wurtzite GaN [P63mc], P on N's site next to Sc on Ga's site, net spin 1 μB at charge +1 and 0 μB at charge 0
functional: HISS
remark: the pair isn't bound at some charges; such barriers missed their lab check, and real ones can be far lower
classical capture barrier from the configuration-coordinate curves (hole capture at charge 0): 0.00 eV
Marcus capture barrier (hole capture at charge 0): 0.00 eV

α-quartz SiO2 [P3221], As on Si's site next to C on O's site, net spin 1 μB at charge +2 and 0 μB at charge +1
functional: DD-r2SCAN
remark: it has rearranged away from the named sites; the same atoms are lower as another defect; such barriers missed their lab check, and real ones can be far lower
classical capture barrier from the configuration-coordinate curves (hole capture at charge +1): 0.40 eV
Marcus capture barrier (hole capture at charge +1): 0.17 eV

diamond (carbon), N-H pair (N(C)–H(i)), total spin moment of 1 μB in the +1 charge state and 0 μB in the 0 charge state
functional: DD-r2SCAN
remark: such barriers missed their lab check, and real ones can be far lower
classical capture barrier from the configuration-coordinate curves (hole capture at charge 0): 0.83 eV
Marcus capture barrier (hole capture at charge 0): 0.05 eV

cubic Y2O3 [Ia-3], Ge on Y's site, on the Y site with 6 O neighbours at a mean 2.28 Å, net spin 0 μB at charge +1 and 1 μB at charge 0
functional: HSE06 hybrid DFT
remark: one charge is never the lowest (negative U); the carrier changes its orbital on the way; one vibration describes it poorly; from an extrapolated curve; such barriers missed their lab check, and real ones can be far lower
classical capture barrier from the configuration-coordinate curves (electron capture at charge +1): 0.05 eV
Marcus capture barrier (electron capture at charge +1): 0.06 eV